formula; symmetry; case; theory; remark; result
Y3SeS2; P-3m1; neutral Y vacancy (next to 6 S), 24-atom cell; MS-B86bl; -; density of states within about 0.4 eV of the Fermi energy 0.399 states/eV per atom
Fr2CrSe2; Ibam; In-for-Cr substitution (InCr), sublattice concentration 1/6; DFT (PBEsol); -; "density of states within about 0.4 eV of the Fermi energy 0.421 states/eV per atom; spin polarisation in the vicinity of the Fermi level 94.88 %; cell spin magnetic moment 20.98 Bohr magnetons; maximum atom-resolved spin moment 3.676 Bohr magnetons"
A15 Nb3In; -; -; BEEF-vdW; -; density of states within about 0.4 eV of the Fermi energy 1.337 states/eV per atom
Pt7Ag5; C2/m; -; DFT (r2SCAN); -; density of states within about 0.4 eV of the Fermi energy 0.593 states/eV per atom
Nb3AsS6; P2_1/m; -; DFT (r2SCAN); -; density of states within about 0.4 eV of the Fermi energy 0.433 states/eV per atom
CaIn5O8; F-43m; -; DFT (r2SCAN); -; density of states within about 0.4 eV of the Fermi energy 0.101 states/eV per atom
Zr6CoSn2; P-62m; Na-for-Zr substitution (NaZr) (13-fold site), sublattice concentration 1/18; DFT (PBEsol); -; density of states within about 0.4 eV of the Fermi energy 0.997 states/eV per atom
In5Ga3Te8; I4/mmm; neutral Te-on-Ga antisite (site 1 of 2), 32-atom cell; DFT (r2SCAN); -; density of states within about 0.4 eV of the Fermi energy 0.380 states/eV per atom
Ba2IrO4; I4/mmm; Al-for-Ir substitution (AlIr), sublattice concentration 1/5; DFT (LDA); -; density of states within about 0.4 eV of the Fermi energy 0.433 states/eV per atom
A15 Ti3Ir; Pm-3n; -; DFT (PBEsol); -; density of states within about 0.4 eV of the Fermi energy 1.303 states/eV per atom
BaZnGa2Al; I-4m2; -; DFT (PBEsol); -; density of states within about 0.4 eV of the Fermi energy 0.337 states/eV per atom
RuPdSi4; R-3m; -; OFR2; -; density of states within about 0.4 eV of the Fermi energy 0.371 states/eV per atom
AuSn3; C2; neutral Au vacancy (VAu) (site 2 of 3), supercell size: 32 atoms; GAM; -; density of states within about 0.4 eV of the Fermi energy 0.447 states/eV per atom
Ni7Au2; P-31m; neutral Ni-on-Au antisite (NiAu), supercell size: 27 atoms; r2SCAN+rVV10; -; "density of states within about 0.4 eV of the Fermi energy 1.137 states/eV per atom; spin polarisation in the vicinity of the Fermi level -71.71 %; cell spin magnetic moment 17.25 Bohr magnetons; maximum atom-resolved spin moment 0.869 Bohr magnetons"
Mg6Sn5Bi; Immm; -; N12; -; density of states within about 0.4 eV of the Fermi energy 0.448 states/eV per atom
Pd2Al; Pnma; -; HISS; -; density of states within about 0.4 eV of the Fermi energy 0.274 states/eV per atom
Nb3WS8; R-3m; -; rev-vdW-DF2; -; "density of states within about 0.4 eV of the Fermi energy 0.499 states/eV per atom; mixing enthalpy with respect to R-3m NbS2 and R-3m WS2 4.785 meV per atom"
In3BiTe2; I4/mmm; Ga-for-In substitution (GaIn) (next to 4 Bi and 2 Te), sublattice concentration 1/15; DFT (PBEsol); -; density of states within about 0.4 eV of the Fermi energy 0.361 states/eV per atom
Zr2Pt2GaAl; P-6m2; neutral Ga-on-Zr antisite (GaZr), supercell size: 36 atoms; DFT (LDA); doubtful: the cells may differ in a second way, such as a distortion that only some of them made, so their differences needn't come from the stated change; density of states within about 0.4 eV of the Fermi energy 0.626 states/eV per atom
Bi4S3OTe2; C222; -; PBEsol+D3(BJ); -; density of states within about 0.4 eV of the Fermi energy 0.398 states/eV per atom
CdI2-type PdTe2; -; Al-for-Pd substitution (AlPd), sublattice concentration 1/9; HSE03; -; density of states within about 0.4 eV of the Fermi energy 0.375 states/eV per atom
TiAu2; I4/mmm; Zn-for-Au substitution (ZnAu), sublattice concentration 1/18; r2SCAN+D3(BJ)-ATM; -; "density of states within about 0.4 eV of the Fermi energy 0.523 states/eV per atom; spin polarisation in the vicinity of the Fermi level 45.60 %; cell spin magnetic moment 5.403 Bohr magnetons; maximum atom-resolved spin moment 0.544 Bohr magnetons"
Ru3CoAl4; P4/mmm; -; DFT (PBEsol); -; density of states within about 0.4 eV of the Fermi energy 0.695 states/eV per atom
SrPd2GeP; I4mm; neutral P-on-Pd antisite (PPd), supercell size: 25 atoms; hybrid DFT (HSE06); -; density of states within about 0.4 eV of the Fermi energy 0.307 states/eV per atom